Calculated properties

## Zn2SnGeO6 in No. 146, uniaxial strain ∥ [0001]: -1.5%
PBEsol results
remark: doubtful
directionally averaged hole effective mass (harmonic mean): 3.118 m_e

## CsTlCl2 in P-3m1
PBEsol results
electron effective mass: 0.41 m_e

## MgCd2ZnO4 in P3m1
LDA results
directionally averaged hole effective mass (harmonic mean): 0.291 m_e

## NiZrF6 in Fm-3m
PW91 results
average volume per atom: 16.3 A^3/atom

## InGa2Al3N6 in No. 8, pressurized to 16 GPa
r²SCAN results
calculated energy band gap: 2.88 eV

## NiCu2Zn in No. 123, uniaxial strain ∥ [110]: +0.8%
PBE results
average DOS within approximately ±0.2 eV of the Fermi level: 0.287 states/eV per atom
avg. Fermi velocity vF: 6.299 10⁵ m/s
strain energy: 0.321 meV atom⁻¹
longitudinal stress in uniaxial tension (+) or compression (−): 1.322 GPa

## BaBiS2Br in No. 107
PBE+D3(BJ) results
lowest optical phonon frequency at Γ (imaginary shown as negative): 20.77 cm^-1

## VHf2NbC4 in Pmmm, -3% biaxial strain in the (001) plane, other dimensions held
r²SCAN results
remark: doubtful
strain energy: 46.62 meV atom⁻¹